Calculated properties

Ag_i in γ-InSe in R3m was studied in r²SCAN+rVV10 with HSE06 band edges + a hydrogenic model with r²SCAN's band mass (remark: a lower state may be missing; less sure for a partly filled d or f shell), where its transition level above valence band (+1/0) equals 1.14 eV and its transition level below conduction band (+1/0) equals 0.02 eV.

Within DD-RSH-CAM, interstitial Cu in Si2CN4 in Aea2 (remark: a lower state may be missing; less sure for a partly filled d or f shell; a charge may not be stable; an unsure finite-size correction; the carriers may be the host's own; this method missed its lab check) is found to have a transition level above valence band (-3/-5) of 7.44 eV and a transition level below conduction band (-3/-5) of 0.02 eV.

Within DD-r²SCAN, the (F_O–C_O) defect complex in alpha-quartz SiO2 in P3_221 (net spin 0 μB at charge +1 and 1 μB at charge 0) is found to have a transition level above valence band (+1/0) of 2.93 eV and a transition level below conduction band (+1/0) of 7.65 eV.

K_Al in ScAl7N8 in Cm (an ordered alloy, on the 2a site with 4 N neighbours at a mean 1.91 Å) was studied in HSE06 (remark: a lower state may be missing; the host's gap may be too narrow), where its transition level above valence band (0/-1) equals 1.51 eV, its transition level below conduction band (0/-1) equals 3.83 eV, its transition level above valence band (-1/-2) equals 2.11 eV and its transition level below conduction band (-1/-2) equals 3.23 eV.

Within r²SCAN with HSE06 band edges, C on B's site in Al7BN8 in Cm (an ordered alloy) (remark: the host's gap may be too narrow; this method missed its lab check) is found to have a transition level above valence band (0/-2) of 3.93 eV and a transition level below conduction band (0/-2) of 1.16 eV.

Within G0W0 from r²SCAN + r²SCAN relaxation energies, Be_Al in YAl3N4 in Cm (an ordered alloy, on the 2a site with 4 N neighbours at a mean 1.92 Å) (remark: the carriers may be the host's own; a charge may not be stable; the host's gap may be too narrow; not converged with the cell's size; not checked against measurements) is found to have a transition level above valence band (+3/+2) of 0.32 eV.

Within G0W0 from r²SCAN + r²SCAN relaxation energies, Ta_Si in zircon-type HfSiO4 (remark: spin-orbit coupling matters here, and is left out; less sure for a partly filled d or f shell; the host's gap may be too narrow; not converged with the cell's size; not checked against measurements) is found to have a transition level above valence band (+1/0) of 5.75 eV and a transition level above valence band (0/-2) of 6.93 eV.

Within DD-r²SCAN, the (Cu_i–La_Hf) defect complex in monoclinic HfO2 in P2_1/c (net spin 1 μB at charge -1 and 0 μB at charge -2) (remark: one charge is never the lowest (negative U)) is found to have a transition level above valence band (-1/-2) of 5.35 eV and a transition level below conduction band (-1/-2) of 1.23 eV.

Within DD-r²SCAN, the (H_i–N_O) defect complex in bixbyite In2O3 in Ia-3 (net spin 1 μB at charge +1 and 0 μB at charge 0, in a metastable form at charge +1) (remark: one charge is never the lowest (negative U)) is found to have a transition level above valence band (+1/0) of 1.32 eV and a transition level below conduction band (+1/0) of 2.20 eV.

Cd on Zr's site in HfZrO4 in Cmmm was studied in DD-RSH-CAM, where its transition level above valence band (-1/-2) equals 1.65 eV and its transition level below conduction band (-1/-2) equals 4.87 eV.

Nb_Sb in rhombohedral Sb2Te3 in R-3m was studied in HSE06 (remark: an unsure finite-size correction; spin-orbit coupling matters here, and is left out; less sure for a partly filled d or f shell; a charge may not be stable; this method missed its lab check), where its transition level above valence band (+2/+1) equals 0.04 eV, its transition level below conduction band (+2/+1) equals 0.43 eV, its transition level above valence band (+1/0) equals 0.11 eV and its transition level below conduction band (+1/0) equals 0.37 eV.

The (V_O–Hf_La) defect complex in A-La2O3 (in its lowest form at each charge) was studied in DD-r²SCAN (remark: its two charges lie on unlike sites or axes; not checked against measurements), where its transition level above valence band (+2/+1) equals 4.80 eV, its pressure coefficient of the transition level's height above the valence band (+2/+1) equals 31 meV/GPa and its pressure coefficient of the transition level's depth below the conduction band (+2/+1) equals -27 meV/GPa.

Within r²SCAN with HSE06 band edges, As_i in Ga3AlP4 in P-43m (an ordered alloy) (remark: a lower state may be missing; the guest may have taken a host atom's site) is found to have a transition level above valence band (+1/-1) of 1.35 eV and a transition level below conduction band (+1/-1) of 0.94 eV.

Ru_i in rhombohedral BaTiO3 was studied in r²SCAN with HSE06 band edges (remark: a lower state may be missing; less sure for a partly filled d or f shell; a charge may not be stable; the host's gap is unsure), where its transition level above valence band (+3/+2) equals 2.19 eV, its transition level below conduction band (+3/+2) equals 1.77 eV, its transition level above valence band (+2/+1) equals 2.21 eV and its transition level below conduction band (+2/+1) equals 1.75 eV.

The (V_O–Ga_Al) defect complex in α-Al2O3 in R-3c (net spin 1 μB at charge +1 and 0 μB at charge 0) was studied in HISS (remark: one charge is never the lowest (negative U); this method missed its lab check), where its transition level above valence band (+1/0) equals 3.91 eV and its transition level below conduction band (+1/0) equals 5.53 eV.

Within r²SCAN+rVV10 with HSE06 band edges + a hydrogenic model with r²SCAN's band mass, Mg_Bi in rhombohedral Bi2Se3 (remark: spin-orbit coupling matters here, and is left out; this method missed its lab check) is found to have a transition level above valence band (0/-1) of 0.00 eV and a transition level below conduction band (0/-1) of 0.81 eV.

Rh_Cd in Mg3CdTe4 in P-43m (an ordered alloy) was studied in r²SCAN+rVV10 with HSE06 band edges (remark: spin-orbit coupling matters here, and is left out; less sure for a partly filled d or f shell; a charge may not be stable; the host's gap may be too narrow), where its transition level above valence band (+2/+1) equals 0.10 eV and its transition level below conduction band (+2/+1) equals 2.65 eV.

Cd_Ti in macedonite (PbTiO3) was studied in HSE06 (remark: the host's gap is unsure), where its transition level above valence band (0/-2) equals 0.30 eV and its transition level below conduction band (0/-2) equals 2.82 eV.

Sc_Ge in α-quartz GeO2 in P3_121 was studied in r²SCAN with HSE06 band edges + a polaron self-interaction correction (remark: less sure for a partly filled d or f shell; the host's gap may be too narrow; this method missed its lab check), where its transition level above valence band (0/-1) equals 2.27 eV and its transition level below conduction band (0/-1) equals 3.22 eV.

Ca_Sc in cubic Sc2O3 (on the 8a site with 6 O neighbours at a mean 2.12 Å) was studied in HSE06 (remark: the host's gap may be too narrow; not checked against measurements), where its transition level above valence band (+1/-1) equals 0.92 eV and its transition level below conduction band (+1/-1) equals 4.80 eV.

Ti_B in c-BN (net spin 0 μB at charge +1 and 1 μB at charge 0) was studied in r²SCAN (remark: this method missed its lab check), where its transition level above valence band (+1/0) equals 2.91 eV and its transition level below conduction band (+1/0) equals 2.08 eV.

Be_Ga in corundum-type Ga2O3 was studied in G0W0 from r²SCAN + r²SCAN relaxation energies (remark: may be too deep; the carriers may be the host's own; a charge may not be stable; the host's gap may be too narrow; the carriers probably lie mostly on the host's atoms; not converged with the cell's size; not checked against measurements), where its transition level above valence band (+3/+2) equals 0.73 eV.

Within HSE06, the (O_i–H_i) defect complex in zinc-blende SiGe (an ordered alloy, net spin 0 μB at charge +1 and 1 μB at charge 0, in a metastable form at charge 0) (remark: one charge is never the lowest (negative U); one charge would lose its carrier to a band; depends on the cell's size) is found to have a transition level above valence band (+1/0) of 1.10 eV and a transition level below conduction band (+1/0) of 0.00 eV.

Within r²SCAN+rVV10 + spin-orbit coupling, (Ni_WV_S) pair in suspended monolayer 2H-WS2 (remark: such values missed their lab check) is found to have a transition level above valence band (+1/0) of 0.00 eV, a transition level below conduction band (+1/0) of 1.71 eV, a transition level relative to the vacuum level (+1/0) of -5.72 eV, a transition level above valence band (0/-1) of 1.22 eV, a transition level below conduction band (0/-1) of 0.49 eV and a transition level relative to the vacuum level (0/-1) of -4.50 eV.

Within HSE06, As_i in zircon-type ZrSiO4 (remark: a lower state may be missing; an unsure finite-size correction; the host's gap may be too narrow; the guest may have taken a host atom's site; this method missed its lab check) is found to have a transition level above valence band (+5/+3) of 1.88 eV and a transition level below conduction band (+5/+3) of 4.58 eV.

Within HSE06, the (Mg_Si–Al_Si) defect complex in 4H-SiC (in its lowest form at each charge) (remark: the spin is unsure; not checked against measurements) is found to have a transition level above valence band (0/-1) of 0.74 eV, a pressure coefficient of the transition level's height above the valence band (0/-1) of 1 meV/GPa and a pressure coefficient of the transition level's depth below the conduction band (0/-1) of 1 meV/GPa.

Within r²SCAN+rVV10 on r²SCAN geometries, interstitial Co in amorphous MgSiO3 (mean over cells' lowest sites) (remark: not checked against measurements; a learned potential made the glass; inside a band) is found to have a transition level above valence band (+3/+2) of -0.08 eV.

Within rev-vdW-DF2, free-standing 2H-MoS2 monolayer with an Nb interstitial inside the layer (remark: the same atoms are lower as another defect; such values missed their lab check) is found to have a transition level above valence band (+2/+1) of -0.78 eV, a transition level below conduction band (+2/+1) of 2.50 eV, a transition level relative to the vacuum level (+2/+1) of -6.94 eV, a transition level above valence band (+1/0) of 0.18 eV, a transition level below conduction band (+1/0) of 1.55 eV and a transition level relative to the vacuum level (+1/0) of -5.98 eV.

Ta dissolved interstitially in a-SiCN:H with 39% H (mean over cells' lowest sites) was studied in PBEsol on r²SCAN geometries (remark: not checked against measurements; the glass is a bond-switching model; an electronic state is unsure; inside a band), where its transition level above valence band (+3/+2) equals -0.08 eV.

Se on O's site in wurtzite ZnO in P63mc (in its lowest form at each charge) was studied in HSEsol (remark: not checked against measurements), where its transition level above valence band (+1/0) equals 0.28 eV, its pressure coefficient of the transition level's height above the valence band (+1/0) equals -8 meV/GPa and its pressure coefficient of the transition level's depth below the conduction band (+1/0) equals 23 meV/GPa.

Ge_S in Zn4SeS3 in P-43m (an ordered alloy) was studied in HSE06 (remark: the host's gap may be too narrow), where its transition level above valence band (-1/-2) equals 2.57 eV and its transition level below conduction band (-1/-2) equals 0.46 eV.

Within HISS, the (V_Ga–Sn_Ga) defect complex in ZB GaAs (net spin 2 μB at charge 0 and 1 μB at charge -1) (remark: this method missed its lab check) is found to have a transition level above valence band (0/-1) of 0.47 eV and a transition level below conduction band (0/-1) of 1.25 eV.